Formula & Space group & Case & Method & Average volume per atom [A^3/atom] \\
\hline
AlPSZn & Pmc2$_1$ & - & DFT (r2SCAN) & 20 \\
AlFe$_2$O$_{12}$V$_3$ & Cmcm & - & r2SCAN+U & 12 \\
Al$_4$FeMn & P4/mmm & spin-unpolarized & DFT (r2SCAN) & 13 \\
CaHgMo$_2$O$_8$ & P2/c & - & r2SCAN+rVV10 & 13 \\
Si$_7$C$_7$H$_9$ & Cm & - & DFT (r2SCAN) & 11 \\
Mo$_8$O$_{48}$Rb$_8$Sb$_6$TeW & C2 & - & DFT (r2SCAN) & 16 \\
Bi$_2$Cu$_4$O$_5$ & C2 & - & DFT (r2SCAN) & 14 \\
Y4Ge2N & I4/mmm & - & DFT (r2SCAN) & 23 \\
Ag$_2$Se$_3$Sn & Cc & - & DFT (r2SCAN) & 27 \\
BiRh$_2$Sb & P2$_1$/m & - & r2SCAN+D4 & 19 \\
AuF$_{48}$KPd$_7$Zn$_7$ & R3 & - & r2SCAN0 & 12 \\
Al$_8$Cr$_7$Se$_{20}$ & C2/m & - & r2SCAN+rVV10 & 23 \\
In$_3$Li$_3$Se$_4$SiTe$_4$ & P$\bar{4}$ & - & r2SCAN+rVV10 & 29 \\
Ca$_4$S$_3$Se$_2$Sn & P4/nmm & - & DFT (r2SCAN) & 25 \\
MnO$_3$Ta & R$\bar{3}$ & - & DFT (r2SCAN) & 12 \\
InLi$_2$ & P6/mmm & - & DFT (r2SCAN) & 18 \\